PBEsol predicts that Co_4 cluster on the bare TiN(111) surface with Ti as the outermost layer (lowest-lying isomer found, unreacted with the support) (remark: the same calculation in r2SCAN+rVV10 missed its lab check; includes a change of the slab's own moment; the program warned about an electronic state; the slab's magnetism may be an artefact) has a binding energy per atom against isolated adatoms (positive if bound) of 0.16 eV and an energy to detach one atom as an isolated adatom of 0.23 eV.